Computed values

monoclinic HfO<sub>2</sub>, Y<sub>Hf</sub>–S<sub>O</sub> center, charge 0, spin 1/2, on the O site with 3 Hf at a mean 2.08 Å, about C1 symmetry, nucleus: Y with 6 O at 2.16 to 2.32 Å and 1 S at 2.90 Å, part of the defect, 2.9 Å from the atom with the most spin / r2SCAN on HSE06 geometries (remark: this charge is never the stable one) / net spin on the atom (in its Voronoi cell) 0.020 electrons
4H-CSi, Vac<sub>Si</sub>–S<sub>C</sub> center, 4H polytype, charge 0, spin 1, on the hexagonal site of C and the hexagonal site of Si, about Cs symmetry, nucleus: Si with 4 C at 1.82 to 1.92 Å, 3.69 Å from the atom with the most spin, mean of 2 alike / PBEsol on HSE06 geometries / net spin on the atom (in its Voronoi cell) 0.013 electrons